formula, space group, system, functional, remark, result
TaMnPt2, "I4/mmm, #139", -, PET-OMat-S (machine-learned potential), -, volume 15.3 Å³ per atom
Sc2NiCu6, "C2/m, #12", -, r2SCAN+rVV10, -, density of states within about 0.2 eV of the Fermi level 0.377 states/eV per atom
Sb5As3Se12, "Pm, #6", -, r2SCAN+rVV10, doubtful: it includes the strain energy of another functional's geometry, formation energy -0.21 eV per atom
ZrTiMoPd, F-43m, -, EAM (force field), -, bulk modulus 161 GPa
Ca3Pd2Ga3Ge, "P-62m, #189", "(10-10)-oriented surface, d_slab = 18.8 Å", LDA, -, work function 2.56 eV
Sc2NiAl, P4/mmm, "(110) surface, 6.8 Å film", HSE06, -, density of states within about 0.2 eV of the Fermi level 0.559 states/eV per atom
InGaAlAs3, P3m1, "Sn substituting for As (next to 1 Al and 3 Ga), 1 in 12", SOGGA, -, substitution energy 1.37 eV
Sc3Se, "Cmcm, #63", -, HISS+SOC, -, volume 21.4 Å³ per atom
NbVSb4, "Cm, #8", "(0 1 0)-oriented surface, d_slab = 5.4 Å", HISS, -, theoretical band gap 0.00 eV
antiferrodistortive STO, -, "Rh_Ti defect, 1 of 8 replaced", HSE06, doubtful, net spin moment of the cell 1 μB
Ir2S3, Pbcn, "(010) surface, 12.0 Å film", vdW-DF2, doubtful: it includes the strain energy of another functional's geometry, surface energy 1.17 J/m²
Hf2Zr3Se4Te6, "Cm, #8", "nanosheet, 2L", r²SCAN, -, theoretical band gap 0.00 eV
SmTlS2, "R-3m, #166", "Tl_Sm[0] defect, 28-atom simulation cell, with respect to the elemental phases", MACE-MPA-0 (machine-learned potential), -, formation energy 5.25 eV
AgCu, "Cmmm, #65", -, PBEsol, -, volume 14.1 Å³ per atom
MnCo, "Pmma, #51", "(1 0 0)-oriented surface, d_slab = 9.7 Å", HSE06, -, theoretical band gap 0.00 eV
In2Al3BAs6, "Cm, #8", "Ga_In defect (site 2 of 2), 1 of 6 replaced", HSE06, -, theoretical widest gap near the Fermi level 1.157 eV; theoretical gap between filled and empty levels 1.157 eV
WMoRu3Co3, "P-6m2, #187", "Rh_Ru defect, 1 of 9 replaced", WC, -, density of states within about 0.4 eV of the Fermi level 0.912 states/eV per atom
Mg2MnBr6, "P-31m, #162", -, LAK, doubtful, hole mass (harmonic mean over directions) 1.308 m_e
CuSn4, Ccce, -, PBEsol, -, bulk modulus 61 GPa
Fe4PdNi7, "P-1, #2", "(0 0 1)-oriented surface, d_slab = 18.4 Å", PBEsol, -, net magnetic moment 1.32 μB per atom
BaCaCuAl, R3m, "In substituting for Al, 1 in 7", PBEsol, -, density of states within about 0.4 eV of the Fermi level 0.915 states/eV per atom
ordered PbS0.6Se0.4, "Fmmm, #69", "As_S defect (site 1 of 2), 1 of 9 replaced", r²SCAN, -, lattice constant a 6.062 Å; lattice constant b 6.041 Å; lattice constant c 30.32 Å; mean distance from the doped site to its 6 nearest neighbours 3.005 Å; change in volume per atom -0.246 %
RuIrCu2Al8, "P422, #89", "Zn_Cu defect (next to 8 Al and 2 Ru), 1 of 8 replaced", PBEsol, -, density of states within about 0.4 eV of the Fermi level 0.446 states/eV per atom
MoMnIr2, P4/mmm, "neutral Mo-on-Mn antisite, 32-atom cell, from the pure elements", PBEsol, -, formation energy 0.16 eV